Computed values

| Compound | Symmetry | System | Functional | Remark | Result |
|---|---|---|---|---|---|
| monoclinic NbVO4(010) surface | C2/m | outermost layer half a plane of NbVO4, subsurface NbVO4, from the bulk band edges | r2SCAN+U | - | electron affinity 3.5 eV |
| orthorhombic ordered Ga0.5Al0.5N | Pmc2_1 | Mg on the Ga site, defect formation energy minimized over growth conditions | r2SCAN with HSE06 band edges | further charges may be stable | energy of formation for net charge 0 with the electron chemical potential at the VBM 2.04 eV; energy of formation for net charge -1 with the electron chemical potential at the VBM 2.83 eV |
| triclinic BaCu2SnSeS3(110) surface | P1 | outermost layer S, subsurface S and Cu, from the bulk band edges | HSE06 hybrid DFT | - | electron affinity 4.0 eV |
| tetragonal Fe4Pt | I4/m | dilute Al dopant | r2SCAN meta-GGA | it replaces Fe; with a chemical potential of -0.06 eV for the replaced atom | solution energy relative to the elemental solute -0.69 eV |
| cubic TaNiGa(110) surface | F-43m | outermost layer half a plane of TaNiGa, subsurface TaNiGa | r2SCAN meta-GGA | - | outward displacement of the outermost Ta atoms relative to the slab centre -0.06 Å; outward displacement of the outermost Ni atoms relative to the slab centre -0.11 Å; outward displacement of the outermost Ga atoms relative to the slab centre -0.20 Å |
| Ir0.5Pd0.5F4 | Fdd2 | random mixed crystal | r2SCAN meta-GGA | - | formation enthalpy -1.5 eV atom⁻¹ |
| Sr3In2Ge | Cmcm | (001) surface, ending in In over Sr | r2SCAN meta-GGA | - | direction-averaged surface stress (tensile positive) 0.0 N/m |
| 4H-silicon carbide | - | Ga on the Si site, Wyckoff position 2b at (1/3, 2/3, 0.25), growth conditions that minimize the defect formation energy | r2SCAN with HSE06 band edges | further charges may be stable | formation energy with the Fermi level at midgap 1.18 eV |